Calculated properties

ωB97M-V//ωB97X-D3(BJ) run on electron-induced heterolytic cleavage IrOCl3 → IrCl3⁺ + O⁻ in the gas phase (remark: not checked against measurements; a ground state's spin is unsure) finished: thermochemical threshold at 0 K = 11.77 eV
PBE0-D3(BJ)//ωB97X-D3(BJ) run on gas-phase electron-impact dissociative ionization LaF + e⁻ → La⁺ + F + 2e⁻ (remark: not checked against measurements; an atom's spin-orbit lowering may be too small) finished: thermochemical threshold at 0 K = 12.00 eV
ωB97M-V//ωB97X-D3(BJ) run on electron-induced heterolytic cleavage TiCl2Br → TiClBr⁺ + Cl⁻ in the gas phase (remark: not checked against measurements) finished: thermochemical threshold at 0 K = 8.89 eV
PBE0-D3(BJ)//ωB97X-D3(BJ) run on the gas-phase ion-pair formation e⁻ + Ru(EtCp)Me(CO)2 → RuMe(CO)2⁺ + EtCp⁻ + e⁻ (remark: not checked against measurements) finished: thermochemical threshold at 0 K = 9.68 eV
PBE0-D3(BJ)//ωB97X-D3(BJ) run on the gas-phase ion-pair formation e⁻ + SiCl3(Me-amd) → SiCl3⁻ + Me-amd⁺ (rearranged) + e⁻, Me-amd: N,N'-dimethylacetamidinato (remark: not checked against measurements) finished: thermochemical threshold at 0 K = 9.60 eV
r2SCAN-D4//ωB97X-D3(BJ) run on gas-phase dissociative ionization e⁻ + Sc(SiMe3)Cl2 → ScCl2 + SiMe3⁺ + 2 e⁻ (remark: not checked against measurements) finished: thermochemical threshold at 0 K = 8.47 eV
PBE0-D3(BJ)//ωB97X-D3(BJ) run on the gas-phase dissociative ionization e⁻ + Pt(CO)2(SMe2) → Pt(CO)2 + Me2S⁺ + 2 e⁻ (remark: not checked against measurements) finished: thermochemical threshold at 0 K = 9.28 eV
PBE0-D3(BJ)//ωB97X-D3(BJ) run on dissociative ionization of gas-phase GeH2FCl by electron impact to give GeH2Cl⁺ + F + 2e⁻ (remark: not checked against measurements) finished: thermochemical threshold at 0 K = 13.23 eV
r2SCAN-D4//ωB97X-D3(BJ) run on gas-phase ion-pair formation e⁻ + W(NMe2) → W⁺ + NMe2⁻ + e⁻ (remark: not checked against measurements) finished: thermochemical threshold at 0 K = 10.53 eV
B2GP-PLYP-D3(BJ)//ωB97X-D3(BJ) run on gas-phase dissociative ionization e⁻ + SiCpCl → SiCl + Cp⁺ + 2 e⁻ (remark: not checked against measurements) finished: thermochemical threshold at 0 K = 11.41 eV
r2SCAN-D4//ωB97X-D3(BJ) run on gas-phase ion-pair formation e⁻ + GeH3(NEt2) → GeH2(NEt2)⁺ + H⁻ + e⁻ (remark: not checked against measurements) finished: thermochemical threshold at 0 K = 8.88 eV
ωB97M-V//ωB97X-D3(BJ) run on gas-phase dissociative ionization e⁻ + Cu(nacnac)(CO) → Cu(nacnac) + CO⁺ + 2 e⁻, nacnac: N,N'-dimethyl-2,4-pentanediiminato (remark: not checked against measurements) finished: thermochemical threshold at 0 K = 15.42 eV